SG4 gives NiAs-type BaO (P63/mmc) (+1.2% uniaxial strain along [1-100]) a softest optical mode frequency at q = 0 (negative if unstable) of 79.77 cm⁻¹, a mean clamped-ion dielectric constant of 4.680 and a mean long-wavelength refractive index of 2.163. In experiments on unstrained BaO (Fm-3m), the electronic permittivity is 4 (square of refractive index) and the refractive index is 1.98 (at 589 nm, made by fusion).
BLYP predicts that CaNaRbH4 (I4mm) has a softest optical mode frequency at q = 0 (negative if unstable) of -206.8 cm⁻¹.
PET-MAD-S 1.6 (machine-learned potential) gives Nb2HfN (P4/nmm) (+3% (001) biaxial strain) a softest optical mode frequency at q = 0 (negative if unstable) of 67.40 cm⁻¹.
HSE predicts that LaTiAs (P4/nmm) has a softest optical mode frequency at q = 0 (negative if unstable) of 88.69 cm⁻¹.
DFT-LDA predicts that Li2GeSe3 (Imm2) (+2% (001) biaxial strain) has a softest optical mode frequency at q = 0 (negative if unstable) of 40.96 cm⁻¹.
PET-MAD-S 1.6 (machine-learned potential) gives Mg3BN3 (P4/mmm) (12 GPa) a softest optical mode frequency at q = 0 (negative if unstable) of 151.5 cm⁻¹.
PET-OMat-S (machine-learned potential) predicts that AlIn6P4As3 (R3m) has a softest optical mode frequency at q = 0 (negative if unstable) of 27.68 cm⁻¹.
HSE gives CdZn3Se2Te2 (Cm) (+3.6% biaxial strain in the (001) plane) a softest optical mode frequency at q = 0 (negative if unstable) of 43.82 cm⁻¹.
PET-MAD-S 1.6 (machine-learned potential) gives CdSiF6 (R-3) a softest optical mode frequency at q = 0 (negative if unstable) of 118.0 cm⁻¹.
r²SCAN gives NiSrSeO6 (P312) (6 GPa) a softest optical mode frequency at q = 0 (negative if unstable) of 142.2 cm⁻¹, a mean clamped-ion dielectric constant of 4.997 and a mean long-wavelength refractive index of 2.235.
PET-OMat-S (machine-learned potential) gives Cu2GeTe3 (Imm2) (-1.5% uniaxial strain along [001]) a softest optical mode frequency at q = 0 (negative if unstable) of 43.90 cm⁻¹.
HSE gives HfTiGe2 (P2/m) a softest optical mode frequency at q = 0 (negative if unstable) of 81.03 cm⁻¹.
PET-OMat-S (machine-learned potential) predicts that Au4LaCa (Imm2) has a softest optical mode frequency at q = 0 (negative if unstable) of 35.99 cm⁻¹.
r²SCAN gives Cu3N (Pm-3m) (+1.5% uniaxial strain along [111]) a softest optical mode frequency at q = 0 (negative if unstable) of 87.48 cm⁻¹.
PET-OMat-S (machine-learned potential) predicts that PtZrY (P4/nmm) has a softest optical mode frequency at q = 0 (negative if unstable) of 60.12 cm⁻¹.
GGA-PBEsol gives Ga4InCuTe8 (P-42m) a softest optical mode frequency at q = 0 (negative if unstable) of 38.59 cm⁻¹, an isotropic average of the lattice thermal conductivity tensor at room temperature of 3.021 W m⁻¹ K⁻¹, a phonon thermal conductivity perpendicular to the c-axis at room temperature of 3.328 W m⁻¹ K⁻¹, a lattice thermal conductivity parallel to c (300 K) of 2.409 W m⁻¹ K⁻¹ and a mean phonon thermal conductivity κph at room temperature, excluding phonon-isotope scattering of 3.065 W m⁻¹ K⁻¹.